{"compound": "fluorinated m-HfO2(-111) with 18.3 F/nm²", "system": "reaction Hf(CH3CN)2* + 4 F* → Hf vacancy + HfF4(CH3CN)2(g) at a top Hf atom (originally bonded to 6 F; already out on the surface, 6.3 Å from its lattice site), reconstructed surface, 1.31 nm² cell", "method": "RPBE//r2SCAN+rVV10", "remark": "not checked against measurements; the surface has many rebuilt forms, and lower ones may exist; the surface is metastable, as it has a lower form", "E_des of the etch product [eV]": 0.94}
{"compound": "HfF4(100) carrying one additional HfF4 formula unit", "system": "reaction Hf(C2H5)4* → Hf(C2H5)4(g) at the added Hf atom (originally bonded to 6 F), 1.52 nm² surface cell", "method": "rev-vdW-DF2//r2SCAN+rVV10", "remark": "not checked against measurements", "E_des of the etch product [eV]": 1.05}